| formula | symmetry | method | result |
|---|---|---|---|
| SrNi5Sn2 | Immm | r2SCAN meta-GGA | nickel 3d occupation number per atom 9.0; band center ε_3d − E_F of occupied Ni states -1.64 eV; tin 5s occupation number per atom 1.6; band center ε_5s − E_F of occupied Sn states -7.83 eV; tin 5p occupation number per atom 3.1; band center ε_5p − E_F of occupied Sn states -3.24 eV |
| Ca2Ir2InAl3 | Cm | r2SCAN meta-GGA | aluminum 3p occupation number per atom 2.3; band center ε_3p − E_F of occupied Al states -3.04 eV |
| Y2Pd4SnGe3 | P-4m2 | r2SCAN meta-GGA | tin 5p occupation number per atom 2.7; band center ε_5p − E_F of occupied Sn states -3.70 eV; germanium 4s occupation number per atom 1.4; band center ε_4s − E_F of occupied Ge states -9.06 eV; germanium 4p occupation number per atom 2.9; band center ε_4p − E_F of occupied Ge states -3.40 eV |
| (H3O)K(HSO4)2 | P21/c | r2SCAN meta-GGA | oxygen 2p occupation number per atom 4.9; centroid of the occupied O 2p PDOS (E_VBM = 0) -3.07 eV |
| Ta2PtTe6 | C2/m | r2SCAN+rVV10 | tellurium 5p occupation number per atom 4.2; band center ε_5p − E_F of occupied Te states -3.18 eV |
| BiGe2Te4 | Cmcm | r2SCAN+rVV10 | germanium 4p occupation number per atom 2.3; tellurium 5s occupation number per atom 1.8; band center ε_5s − E_F of occupied Te states -11.01 eV; tellurium 5p occupation number per atom 4.2; band center ε_5p − E_F of occupied Te states -2.54 eV |
| YPtAu | Cmcm | r2SCAN meta-GGA | yttrium 4d occupation number per atom 2.0; band center ε_4d − E_F of occupied Y states -3.00 eV; platinum 5d occupation number per atom 9.1; band center ε_5d − E_F of occupied Pt states -3.21 eV; gold 5d occupation number per atom 9.7; band center ε_5d − E_F of occupied Au states -4.36 eV |
| SnGeSe2 | P2_1/m | r2SCAN+rVV10 | selenium 4p occupation number per atom 4.4; centroid of the occupied Se 4p PDOS (E_VBM = 0) -3.08 eV |
| NaNb13O33 | C2/m | r2SCAN meta-GGA | niobium 4d occupation number per atom 2.5; centroid of the occupied Nb 4d PDOS (E_VBM = 0) -3.92 eV; oxygen 2p occupation number per atom 4.8; centroid of the occupied O 2p PDOS (E_VBM = 0) -2.64 eV |
| Ba3In2TeO9 | Immm | r2SCAN meta-GGA | barium 5p occupation number per atom 5.9; centroid of the occupied Ba 5p PDOS (E_VBM = 0) -10.83 eV; indium 5s occupation number per atom 0.5; centroid of the occupied In 5s PDOS (E_VBM = 0) -5.46 eV; indium 5p occupation number per atom 0.8; centroid of the occupied In 5p PDOS (E_VBM = 0) -3.86 eV |
| Eu4Ge4O11 | Cmm2 | r2SCAN meta-GGA | europium 5d occupation number per atom 0.9; band center ε_5d − E_F of occupied Eu states -5.17 eV; europium 4f occupation number per atom 6.7; band center ε_4f − E_F of occupied Eu states -0.45 eV; germanium 4s occupation number per atom 0.9; band center ε_4s − E_F of occupied Ge states -8.04 eV |
| In2(TeO3)3 | Pnma | r2SCAN meta-GGA | tellurium 5p occupation number per atom 1.9; centroid of the occupied Te 5p PDOS (E_VBM = 0) -4.36 eV; oxygen 2p occupation number per atom 5.0; centroid of the occupied O 2p PDOS (E_VBM = 0) -2.90 eV |
| C12H13N5O2S | P-1 | r2SCAN+rVV10 | carbon 2p occupation number per atom 2.6; centroid of the occupied C 2p PDOS (E_VBM = 0) -5.00 eV; hydrogen 1s occupation number per atom 0.7; centroid of the occupied H 1s PDOS (E_VBM = 0) -5.91 eV; oxygen 2p occupation number per atom 4.5; centroid of the occupied O 2p PDOS (E_VBM = 0) -4.45 eV |
| SnAs3 | Pmm2 | r2SCAN meta-GGA | tin 5s occupation number per atom 1.5; band center ε_5s − E_F of occupied Sn states -7.01 eV; tin 5p occupation number per atom 2.2; arsenic 4s occupation number per atom 1.7; band center ε_4s − E_F of occupied As states -10.97 eV; arsenic 4p occupation number per atom 3.3 |
| BaPd4Ge | C2/m | r2SCAN meta-GGA | germanium 4p occupation number per atom 2.7; band center ε_4p − E_F of occupied Ge states -3.80 eV |
| La2IrPd3In2 | P3m1 | r2SCAN meta-GGA | palladium 4d occupation number per atom 9.3; band center ε_4d − E_F of occupied Pd states -3.06 eV; indium 5s occupation number per atom 1.2; band center ε_5s − E_F of occupied In states -6.06 eV; indium 5p occupation number per atom 2.0; band center ε_5p − E_F of occupied In states -2.85 eV |
| Ba2In2Al | C2/m | r2SCAN meta-GGA | aluminum 3p occupation number per atom 2.5; band center ε_3p − E_F of occupied Al states -2.21 eV |
| SrPoO3·H2O | P2_1/c | r2SCAN+rVV10 | polonium 6p occupation number per atom 1.9; centroid of the occupied Po 6p PDOS (E_VBM = 0) -3.37 eV; oxygen 2p occupation number per atom 5.1; centroid of the occupied O 2p PDOS (E_VBM = 0) -1.90 eV; hydrogen 1s occupation number per atom 0.4; centroid of the occupied H 1s PDOS (E_VBM = 0) -6.61 eV |
| CrRh6Al | P4/mmm | r2SCAN meta-GGA | chromium 3d occupation number per atom 4.9; band center ε_3d − E_F of occupied Cr states -2.39 eV; rhodium 4d occupation number per atom 8.2; band center ε_4d − E_F of occupied Rh states -2.95 eV; aluminum 3p occupation number per atom 2.1; band center ε_3p − E_F of occupied Al states -4.03 eV |
| Mg3CuZn2 | Cmmm | r2SCAN meta-GGA | copper 3d occupation number per atom 9.9; band center ε_3d − E_F of occupied Cu states -3.24 eV; zinc 3d occupation number per atom 10; band center ε_3d − E_F of occupied Zn states -7.76 eV |
| NiSiAsP2 | Cm | r2SCAN meta-GGA | nickel 3d occupation number per atom 8.8; band center ε_3d − E_F of occupied Ni states -3.18 eV; silicon 3p occupation number per atom 2.6; arsenic 4s occupation number per atom 1.7; band center ε_4s − E_F of occupied As states -11.55 eV; arsenic 4p occupation number per atom 3.3 |
| MgZnGa2 | P4/mmm | r2SCAN meta-GGA | zinc 3d occupation number per atom 10; band center ε_3d − E_F of occupied Zn states -7.77 eV; gallium 4s occupation number per atom 1.4; band center ε_4s − E_F of occupied Ga states -6.15 eV; gallium 4p occupation number per atom 2.7; band center ε_4p − E_F of occupied Ga states -3.74 eV |
| Zn2InAl | R-3m | r2SCAN meta-GGA | zinc 3d occupation number per atom 10; band center ε_3d − E_F of occupied Zn states -7.84 eV; indium 5s occupation number per atom 1.3; band center ε_5s − E_F of occupied In states -5.51 eV; indium 5p occupation number per atom 2.5; band center ε_5p − E_F of occupied In states -4.01 eV |
| K4ZnBi2 | C2221 | r2SCAN+rVV10 | potassium 3p occupation number per atom 6.0; centroid of the occupied K 3p PDOS (E_VBM = 0) -14.78 eV; zinc 3d occupation number per atom 10; centroid of the occupied Zn 3d PDOS (E_VBM = 0) -6.89 eV; bismuth 6s occupation number per atom 1.8; centroid of the occupied Bi 6s PDOS (E_VBM = 0) -9.76 eV |